Calculated properties

At the r²SCAN+rVV10 level, the etch step (*O)3SiCl + HF(g) + HF(g) → (*O)2SiClF + *OH + HF(g) (HF breaking the Si-O back bond, with a second HF as the proton's relay) on (101) surface of α-cristobalite SiO2 with 4.9 chlorine atoms per square nanometer (periodic slab with a lateral area of 1.63 nm²) (remark: this method missed its lab check on barriers) shows an E_act (adsorbed reactants → TS) of 0.98 eV, a ΔE‡ measured from the separated reactants of 0.30 eV and a back-reaction barrier from an intermediate of 0.10 eV.
At the rev-vdW-DF2//r²SCAN+rVV10 level, the reaction Br* + H* → HBr(g) (recombinative desorption) at an adatom and the nearest rest atom (Ge-Br and Ge-H) on otherwise clean germanium(111)-2×2 with adatoms (1.66 nm² slab cell) (remark: r2SCAN+rVV10 missed its lab check on barriers; no saddle was found) shows a barrier height of 1.32 eV.
At the HSE06-D3(BJ)//r²SCAN+rVV10 with a CCSD(T) cluster correction level, the etch step (*N)2(*NH)SiCl + HF(g) + H2O(g) → (*N)2(*NH)SiF + HCl(g) + H2O(g) (HF replacing Cl, with H2O as the proton's relay) on β-Si3N4(0001) with 6.0 Cl and 6.0 NH per nm² (1.50 nm² cell) (remark: r2SCAN+rVV10 missed its lab check on barriers) shows an E_act (adsorbed reactants → TS) of 1.57 eV, a ΔE‡ measured from the separated reactants of 1.02 eV, a backward activation energy Ea,b (adsorbed products as reference) of 2.14 eV and an effective activation energy Ea,eff (largest rise from any state to any subsequent state, desorption included) of 1.57 eV.